Computed values

According to PBEsol on rescaled r2SCAN geometries, nitrogen trapped by the aluminum vacancy in OsAl [Pm-3m, no. 221] (2 Al and 3 Os around N, with one Os hop giving V_Os + Os_Al) (remark: not checked against measurements; the lone vacancy reconstructs, with one Os atom moved from its own site to a site of Al) has an Eb of interstitial N to the vacancy (no ZPE, Eb > 0 for attraction) of 0.74 eV and an energy released when the vacancy captures an interstitial N atom (positive if exothermic, with r²SCAN zero-point correction) of 0.73 eV.
At the RPBE on r2SCAN+rVV10 geometries level, a shorted capacitor of polar (Pca21) Hf0.5Zr0.5O2 (001) between Pt(110) electrodes (8 cation planes thick, ordered alloy, fcc Pt strained to fit the film, abrupt single-domain model, polarization counted from cubic fluorite) (remark: not checked against measurements; the electrode is strained by up to 5.7%; an electrode reconstructed) shows an out-of-plane electric field in the film (negative when opposite to the polarization) of 2.7 MV/cm.
According to spin-polarized r2SCAN+rVV10 on geometries relaxed without spin, a short-circuited TiN(111)/Zn0.67Mg0.33O(0001)/TiN(111) capacitor with a wurtzite film and Ti-terminated electrodes (film thickness 8 cation layers, ordered zigzag chains of the minor cation, B1-TiN constrained to the film's in-plane lattice, one domain) (remark: the same calculation in r2SCAN+rVV10 missed its lab check; the electrode is strained by up to 6.1%; an interface reacted; carriers spilled into the film in r2SCAN+rVV10, so barriers and fields reflect a pinned band edge, not the interface; includes any change in the interface's bonding) has a switching-induced shift of the electron injection barrier (P away from minus toward the electrode) of -1.61 eV.
At the r2SCAN ΔSCF on r2SCAN+rVV10 geometries level, a Hf atom (in C9H17HfN2O3; bonded to 2 N and 3 C, and to 2 O of the surface) of the adsorbed product of the step O-Hf(C5H5)(NMe2)2* + O3 → O-Hf(NMe2)2(C5H5O3)* (earlier: HfCp(NMe2)3 binds at O-H and loses NMe2 as HNMe2) on surface-hydroxylated m-HfO2(-111) (2.3 OH_t and 2.3 OH_br per nm²) (adsorbed at an areal density of 0.76/nm²) (remark: its lab check passed, but had no case like this; the product may have lower forms; less sure for a transition metal in a compound) shows a XPS chemical shift of Hf 4f7/2 from the substrate component of -0.57 eV, an initial-state Hf 4f7/2 chemical shift referenced to the substrate signal of -0.41 eV and a final-state relaxation term in BE(Hf 4f7/2) − BE(substrate Hf 4f7/2) of -0.16 eV.
According to transition-state theory on rev-vdW-DF2//r2SCAN+rVV10, the reaction [C2H3O2]* + Mo(cht)(CO)3 → [C2H3O2]Mo(cht)(CO)2* + CO (Mo(cht)(CO)3 = tricarbonyl(cycloheptatriene)molybdenum) at a full inhibitor layer of acetic acid (bound by AcOH + NH2* → C2H3O2* + NH3; 4.3 per nm²), less one molecule per cell, on NH2/NH-terminated amorphous Si3N4 (4.3 NH2/nm², 4.3 NH/nm²) (1.16 nm² slab cell, gas phase at 10 Pa) (remark: not checked against measurements; its edge-sharing tetrahedra may be unusually reactive; one patch of a glass that a learned potential made; the separated products may be too high; the slab has a lower form; with estimated vibrations) has a kB T² d ln k_des/dT for the gaseous product at 250 °C of 0.64 eV and a log10 k_des (k_des in s⁻¹) for the gaseous product at 250 °C of 7.5.
According to r2SCAN+rVV10//rev-vdW-DF2, NO-covered Mo(111) (1.2 nm² surface supercell) (remark: at best metastable in rev-vdW-DF2) has an average adsorption energy per adsorbate at a coverage of 6.7 nm⁻² (negative if bound) of -3.60 eV.
According to r2SCAN meta-GGA, wurtzite GaN co-doped with Mg (8.33% of cation sites) and Hf (8.33% of cation sites) (film orientation (0001), -2% biaxial strain, Ga40Mg4Hf4N48 simulation cell, one quasi-random structure) (remark: not checked against measurements) has a longitudinal bulk acoustic wave velocity along the c axis, open circuit of 7.55 km/s.
At the RPBE//r2SCAN+rVV10 level, a full inhibitor layer of pivalic acid (bound by tBuCOOH → C5H9O2* + ½ H2) on clean (111) facet of Cu (in-plane cell area 1.48 nm², areal density of 3.4 molecules/nm²) (remark: r2SCAN+rVV10 missed its lab check on layers' densities and losses) shows a mean reaction energy per molecule of 0.67 eV and a reaction energy for returning the most weakly bound molecule to the layer of 1.40 eV.
At the RPBE level, HCl adsorbed on the clean TiC(100) surface (coverage 0.82 per nm², reacted: split into Cl (on Ti) and H (on C), 1 Cl-H bond opened) shows a shortest adsorbate–surface Cl–Ti distance of 2.58 Å.
According to r2SCAN+rVV10, the reaction EtOH → OEt* + H* (by O-H scission, opening one of the surface's Si-O bonds; EtOH = ethanol) on SiOCH, modeled as methylated amorphous SiO2 with 2.8 Si-CH3 and 1.4 OH per nm² (1.45 nm² surface unit cell) (remark: one patch of a glass that a learned potential made; the slab may have a lower form) has a net Bader charge of the reacting Si atom at the TS of 3.35 e and a net Bader charge of the reacting H atom at the TS of 0.64 e.
According to rev-vdW-DF2, the splitting of adsorbed H2 into 2 adsorbed hydrogen atoms on the ruthenium (0001) surface carrying 9.8 CO species per square nanometer (1.02 nm² surface supercell) (remark: this method missed its lab check on clean surfaces' barriers) has an energy barrier for the surface reaction from the adsorbed initial state of 0.12 eV, an activation barrier for the back reaction starting from separately adsorbed products of 0.73 eV, a transition-state energy relative to the gas-phase reactant of -0.28 eV and a TS energy shift, covered minus clean surface, gas-referenced of 0.21 eV.
At the r2SCAN meta-GGA level, an α-In2Se3-type monolayer of Ga2Se3 (at -2% biaxial strain, relaxed from a polar start, fourfold metal below and sixfold above) (remark: not checked against measurements) shows a calculated energy band gap of 1.41 eV.
At the ωB97M-V/SMD//B3LYP-D4 level, Si-H oxidation in Si(GeH3)2(SiH3)-H (SiGe model cluster) by CH3COOOH(aq) (microsolvated by 3 additional waters, 1 mol/L etchant, concerted oxidation) (remark: this method missed its lab check; the change with temperature is unreliable; B3LYP-D4 and ωB97M-V disagree, so the saddle may be misplaced; probably too high, as this functional overestimates saddles with a long O-O bond) shows a maximum Gibbs energy rise from the reactants or any minimum to a later transition state at 80 °C of 149.8 kJ mol⁻¹ and a log10 k (Eyring, per bond, k in s⁻¹, 80 °C, 1 M etchant) of -9.3.
According to HSE06 hybrid DFT, Se-site Si in free-standing 2H-WSe2 single layer (remark: not checked against measurements) has a formation energy when neutral (from diamond-structure Si and solid Se) of 3.17 eV.
At the PBE0-D3(BJ) on r2SCAN+rVV10 geometries level, the reaction Al-O + HCl → Al-Cl + H-O of one molecule with one Al-O bond in non-crystalline Al2O3 (one typical bond, r = 1.77 Å, θ(Al–O–Al) = 130°/134° to it, nearest neighbors of attacked Al: 5 O, of leaving O: 3 Al) (remark: a learned potential made the glass; the molecule falls apart with no barrier; the attacked bond doesn't fully break) shows a calculated Eg(Γ) of the product cell of 5.71 eV.
At the ωB97M-V/SMD//B3LYP-D4 level, the silicon nitride wet-etch step in which H2O cleaves the Si-N bond of the model cluster Si(OH)3-NH2 in aqueous solution (associative mechanism, in pure water, 3 extra water molecules treated explicitly) (remark: this method missed its lab check) shows an Eel(reactant complex) − Eel(separated reactants) of -46.3 kJ mol⁻¹, an electronic energy change from the isolated reactants to the first TS (silicon–oxygen bond formation and 2 hydrogen transfers) of 1.5 kJ mol⁻¹, a ΔE_elec of the intermediate (adduct) vs. separated reactants of -75.2 kJ mol⁻¹, a second-step (Si–N bond scission) transition-state electronic energy relative to the reactants at infinite separation of -52.9 kJ mol⁻¹ and an electronic energy of the post-reaction complex with respect to the separated reactants of -87.1 kJ mol⁻¹.
According to HSE06-D3(BJ)//r2SCAN+rVV10, the reaction O-H* + Ru(tmm)(CO)3 → O-Ru(CO)3(tmm·H)* (Ru(tmm)(CO)3 = tricarbonyl(trimethylenemethane)ruthenium) at a full inhibitor layer of (dimethylamino)trimethylsilane (bound by SiMe3(NMe2) + H* → SiC3H9* + C2H7N; 2.7 per nm²) on amorphous MoO3 with 4.1 OH per nm² (a model of molybdenum's native oxide) (1.46 nm² cell) (remark: not checked against measurements; a higher saddle may lie on the way; a surface atom is drawn up, over an unknown barrier; an unconfirmed saddle; one patch of a glass that a learned potential made) has a transition-state energy relative to the separated reactants of 1.25 eV, an activation energy from the adsorbed state of 1.77 eV and a shift of the transition-state energy by the inhibitor, inhibited less uninhibited surface, each at its best site of 1.27 eV.
According to ωB97M-V/SMD//B3LYP-D4, H3PO4-assisted hydrolysis of the Si–O bond in Si(CH3)(OH)2-OSiH3 (a low-k organosilicate cluster model) in aqueous solution (associative pathway, 3 additional explicit waters, etchant concentration 1 mol/L) (remark: this method missed its lab check) has a Gibbs free energy of the reactant complex relative to the separated reactants at 25 °C of 16.7 kJ mol⁻¹, a G_rel of the 1st TS (forming Si–O bond, 25 °C, zero at separated reactants) of 78.2 kJ mol⁻¹, a G_rel of the intermediate (adduct, 25 °C, separated reactants as reference) of 77.4 kJ mol⁻¹, a Gibbs free energy ΔG at 25 °C of the second transition state, involving cleavage of the Si–O bond and 2 hydrogen transfers, referenced to infinitely separated reactants of 94.3 kJ mol⁻¹ and a ΔGPC relative to isolated reactants (T = 25 °C) of 43.7 kJ mol⁻¹.
According to r2SCAN meta-GGA, the 12 O atoms (those within 4 Å of the defect) at an O vacancy (charge 0; the missing O was bonded to 2 In and 1 Ga; nearest metals Ga at 1.4 Å, In at 1.8 Å, In at 2.3 Å, Zn at 2.7 Å and Zn at 3.4 Å) in amorphous In-Ga-Zn oxide (In:Ga:Zn = 4:2:3) (remark: not checked against measurements; a learned potential made the glass) has an average initial-state O 1s core-level binding energy shift relative to the same atoms in the defect-free structure of -0.02 eV.
At the r2SCAN molecular dynamics level, the recoil ejection of Cl from the surface of Si(111), with one H on each top Si atom, then modified (H replaced by Cl: 7.8 per nm²) (kick along the outward normal to the Cl atom, which has 1 Cl-Si bond to the surface and is outermost, 1.15 nm² cell at 0 K) (remark: not checked against measurements) shows a residual outward Ek of escaped Cl (est., E_recoil = 4.972 eV) of 0.15 eV and a residual outward Ek of escaped Cl (est., E_recoil = 5.934 eV) of 1.33 eV.
According to r2SCAN meta-GGA, an In atom (neighbours O at 2.11, 2.21, 2.22, 2.23 and 2.30 Å; H at 1.87 Å; nearest metal Zn at 3.08 Å; 1.87 Å from the defect) at interstitial H (charge -1; as H on metal; nearest metals In at 1.9 Å, In at 1.9 Å, Zn at 2.8 Å, Zn at 2.9 Å and In at 3.1 Å) in a-In-Zn-O (cation ratio In:Zn = 5:1) (remark: such values missed their lab check, which had only other elements; a learned potential made the glass; usually not the lowest form at this charge; includes a lasting rearrangement of the glass) has a ¹¹⁵In quadrupolar coupling constant C_Q of -179 MHz and a ηQ of 0.40.
At the scalar-relativistic MP2 level, a free pair of neutral antimony and mercury atoms (pair energy minus the sum of the isolated-atom energies, lowest state found) (remark: not checked against measurements) shows a pair interaction energy at an interatomic distance of 1.5 Å of 39.64 eV, a pair interaction energy at an interatomic distance of 1.6 Å of 25.82 eV, a pair interaction energy at an interatomic distance of 1.8 Å of 10.90 eV, a pair interaction energy at an interatomic distance of 2 Å of 4.542 eV, a pair interaction energy at an interatomic distance of 2.2 Å of 1.942 eV and a pair interaction energy at an interatomic distance of 2.4 Å of 1.025 eV.
According to LAK on r2SCAN geometries, an In atom (bonded to 6 O at 2.13 to 2.24 Å) in amorphous InGaZnO4 quenched at 270 K/ps (no defects, quench #4) (remark: such values missed their lab check, which had only other elements; a learned potential made the glass) has a ¹¹⁵In quadrupolar coupling constant C_Q of -149 MHz.
At the DLPNO-CCSD(T)/CBS//B3LYP-D4 plus ωB97M-V/SMD solvation level, the wet-etch reaction in which aqueous H3O⁺ hydrolyzes the Si-N bond of SiH2(NH2)-NHSiH3 (a molecular model of polysilazane or H-rich nitride) (associative pathway, 3 additional explicit waters, etchant concentration 1 mol/L) (remark: this method missed its lab check; the change with temperature is unreliable; probably overstates the barrier, as another protonated group would leave first; rough, as its top isn't a saddle; ωB97M-V's Si-N barriers are far below those from measured etch rates) shows a log10 k (Eyring, per bond, k in s⁻¹, 80 °C, 1 M etchant) of 9.0 and a log10 k (Eyring, per bond, k in s⁻¹, 160 °C, 1 M etchant) of 9.0.